- a-InGaZnO4 at a low density of 5.53 g/cm³, O atom (bonded to 1 In, 1 Ga and 1 Zn; to 1 In, 1 Ga and 2 Zn without the defect; 2.59 Å from the defect) at an O vacancy (charge +2; the missing O was bonded to 3 In and 1 Zn; nearest metals In at 2.2 Å, In at 2.4 Å, In at 2.8 Å, In at 3.3 Å and Zn at 3.5 Å): LAK on r2SCAN geometries (remark: such values missed their lab check; a learned potential made the glass; includes a lasting rearrangement of the glass) ¹⁷O NMR quadrupolar coupling parameter C_Q 4.19 MHz